crystal  symmetry  case  measured  theory  remark  result
Hf2TaNbC4  C2/m  (010)-oriented surface, thickness t = 4.8 Å  -  DFT-r2SCAN  doubtful: it includes the strain energy of another functional's geometry  surface energy per unit area 3.76 J/m²
WSTe  -  sheet  -  DFT-r2SCAN  -  unit-cell edge length a 3.364 Å; mean nearest-neighbour (NN) spacing 2.528 Å; thickness d from the bottommost to the topmost atom 3.362 Å; average distance d_avg from W to the 6 nearest atoms 2.573 Å
BaAl2Si2  Pnma  (010)-oriented surface, thickness t = 8.5 Å  -  DFT-PBE  -  IP 3.67 eV
HfSnGeSiO8  Pmmm  -  -  DFT-PBEsol  -  volume per atom 10.6 Å^3/atom
TiMoSe2Te2  P3m1  neutral Ti vacancy, 24-atom supercell  -  r2SCAN+rVV10  -  density of states within about 0.4 eV of the Fermi energy 0.277 states/eV per atom
Ge3Sn2SiN8  R-3m  substitutional Bi impurity at the Sn site, 1 out of 4  -  DFT-PBE  -  unit-cell edge length a 6.092 Å; c 14.78 Å; average distance from the dopant site to its 4 nearest neighbors 2.176 Å; per-atom volume change ΔV/V_0 2.517 %
Bi2Sb2Se3Te3  C2/m  -  -  DFT-PBEsol  -  ΔH_f -0.24 eV per atom
TiGeSi  Fdd2  (010)-oriented surface, thickness t = 8.6 Å  -  DFT-PBEsol  -  surface energy per unit area 1.96 J/m²
ZrTiN2  R-3m  neutral Ti vacancy, 32-atom supercell  -  DFT-PBEsol  -  average outward displacement of the defect's nearest neighbors 0.091 Å; maximum change in position of a host atom 0.103 Å
Ge3Si5  Pmm2  neutral Ge vacancy (site 3 of 3), 32-atom supercell  -  DFT-PBEsol  -  calculated HOMO-LUMO energy gap ΔE_HL 0.000 eV
Ta2Nb2CN3  C2/m  (010)-oriented surface, thickness t = 7.5 Å  -  DFT-PBEsol  -  work function 4.18 eV
Cs2TiCl3Br3  R3m  (11-20) surface, 14.8 Å film  -  DFT-PBEsol  -  IP 6.47 eV
MgTi2O4  Cmcm  -  MgTi2O4 (spinel, Fd-3m): density 4.05 g/cm³ (pycnometry)  DFT-PBE  -  volumetric mass density 4.373 g/cm^3; mean nearest-neighbour (NN) spacing 2.041 Å; unit-cell edge length a 2.899 Å; b 9.627 Å; c 10.02 Å; average distance d_avg from Mg to the 6 nearest atoms 2.173 Å
Hf2Ta3C5  Immm  -  -  DFT-PBEsol  without LO-TO splitting  top zone-centre optical mode 656 cm-1
Y3LuNi4Sb4  P-43m  -  -  DFT-r2SCAN  -  volumetric mass density 7.709 g/cm^3; mean nearest-neighbour (NN) spacing 2.721 Å; unit-cell edge length a 6.305 Å; average distance d_avg from Lu to the 4 nearest atoms 2.703 Å; average distance d_avg from Y to the 4 nearest atoms 2.739 Å
La3YAl4O12  Im-3m  -  -  DFT-PBEsol  doubtful  hole effective mass (harmonic mean over directions) 0.842 m₀